Simulation summary

1. Pt3TaTeSe7 in Pm, sheet, 1 layer: PET-MAD-S 1.6 (machine-learned potential) (remark: doubtful: it includes the strain energy of another functional's geometry) formation energy -0.52 eV per atom
2. Pd4CoNi3Ge4 in I-42m, no. 121: MS-PBEl (remark: doubtful: it includes the strain energy of another functional's geometry) formation energy -0.49 eV per atom